First-principles data

Mg1 O1, nickel atom occupying a magnesium lattice site (Ni_Mg), in the q = +2 charge state | r2SCAN (remark: such values missed their lab check, which had only other elements; the frozen core may make Mg's shifts 10 to 20% too large) | initial-state Mg 2p binding-energy shift from the perfect crystal (mean over 9 atoms 3.0 Å from the defect's centre): 0.75 eV | initial-state Mg 2p binding-energy shift from the perfect crystal (mean over 2 atoms 4.3 Å from the defect's centre): 0.82 eV